Q: What does r2SCAN give for the Σ7 (321)[-111] symmetric tilt grain boundary in bcc Mo?
A: The shortest molybdenum-molybdenum distance is 2.50 Å.